First-principles data

ordered Co₂Si₀.₇₅Ge₀.₂₅ in Pm, no. 6, neutral interstitial oxygen, 24-atom cell by PBE => greatest distance moved by any host atom 0.518 Å
ordered Hf₀.₅Zr₀.₅O₂ in P2₁, no. 4 by PBE => shortest interatomic contact 2.043 Å
ordered Ge₁.₅Si₁.₅N₄ in P6̄, no. 174, sulfur replacing nitrogen (next to 1 Ge and 2 Si), 1 in 24 by revPBE (remark: doubtful: it includes the strain energy of another functional's geometry) => ΔE_sub 3.70 eV
RuCuAl4 in I422, (100) surface, 8.9 Å film by r2SCAN => vacuum work function 4.40 eV
alpha-magnesium bismuthide in P3̄m1, no. 164, (112̄0) surface plane, 9.4 Å film by PBE => mean nearest-neighbour (NN) spacing 2.938 Å, slab thickness between the outermost nuclei 7.816 Å, shortest interatomic contact 2.899 Å
MnS (manganese(II) sulfide) in R3̄m, no. 166 by LDA => largest atomic spin magnetic moment 3.847 μB; vs expt.: MnS (α, Fm-3m): ordered moment = 5 μB (for Mn, 4.2 K)
MnP (manganese phosphide) in Pnma, no. 62, (001) surface plane, 5.8 Å film by PBE (remark: doubtful) => mean density of states in a window of roughly ±0.2 eV centred on EF 1.305 states/eV per atom
SiC (silicon carbide) in P3m1, no. 156 by HSE06 => calculated Eg^dir 3.289 eV; vs expt.: SiC (cubic, F-43m): smallest direct gap = 6.0 eV (300 K)
rock-salt cadmium selenide, (110) surface plane, 8.0 Å film by LDA => calculated energy band gap 0.00 eV; vs expt.: bulk CdSe (phase not stated): band gap = 1.8 eV (300 K, direct; wurtzite or zinc blende not distinguished)
ordered Hf₂Zr₀.₅Ti₀.₅N₂ in Pm, no. 6 by LAK => mean density of states in a window of roughly ±0.4 eV centred on EF 0.331 states/eV per atom
PdCu5 in C2/m by PBE => volume per atom 12.6 Å³/atom
LiTa2S4 in P-3m1, sheet, 1 layer by optB88-vdW => mean density of states in a window of roughly ±0.2 eV centred on EF 0.365 states/eV per atom
MgCdZn2O4 in Amm2, (010) surface, 3.9 Å film by PBEsol => surface energy 2.65 J/m²
NbTiCN in I4̄m2, no. 119, neutral carbon vacancy (next to 2 Nb and 4 Ti), 32-atom cell by PBEsol => mean outward NN displacement Δr around the defect 0.077 Å, greatest distance moved by any host atom 0.093 Å
cubic K2SiF6 in Fm-3m, (110) surface, 8.6 Å film by LDA (remark: doubtful: it includes the strain energy of another functional's geometry) => surface energy 0.44 J/m²
Lu₂MgS₄ in I4₁/amd, no. 141 by HSEsol => calculated widest gap in the density of states around EF 2.829 eV, calculated energy separation between the highest filled and lowest empty states 2.829 eV